r²SCAN+rVV10 run on C4H2O4 in P21/m finished: electron band mass = 1.60 mₑ